Computed values

[WC] Co2Zn2Si in P-3m1: calculated band gap = 0.00 eV
[HSE12s] Pb₂VBr₆ in C2/m, with the lattice vectors of VPb₂I₆: calculated band gap = 3.25 eV
[r2SCAN+SOC] Tl₂HSBr in P4mm, with the lattice vectors of Tl₂HSI: calculated band gap = 1.71 eV
[DD-RSH-CAM] Cs₃PS₃ in R3m, -1.5% strain applied along the [11̄00] axis: calculated band gap = 4.28 eV
[WC] ordered CaMgAu₂Al₀.₅Ga₀.₅ in C222: calculated band gap = 0.00 eV
[PBEsol] AgC₂N₃ (silver dicyanamide) in Pnma, (001) plane strained biaxially by +1%: calculated band gap = 3.34 eV
[HSE06] ZrPtGe in F-43m, at 3 GPa: calculated band gap = 1.64 eV
[r2SCAN+rVV10] Al₅AgNi₄ in P4/mmm: calculated band gap = 0.00 eV
[HSE06] NaBiTe2 in R3m: calculated band gap = 1.34 eV
[HSE06+D3(BJ)] RhPCl₂ in P3m1: calculated band gap = 2.98 eV
[evGW0@PBEsol] B₂PAs in I4̄2d: calculated band gap = 1.92 eV
[HSE06] ordered Na₁.₅Li₀.₅SrO₂ in Cm, (100) plane strained biaxially by -2%: calculated band gap = 4.43 eV